Calculated properties

We ran rev-vdW-DF2 on Po3TeCl4 [Cm] (remark: doubtful: it includes the strain energy of another functional's geometry) and found that its mixing energy relative to PoCl and TeCl in the C2/m structure is -2.009 meV/atom.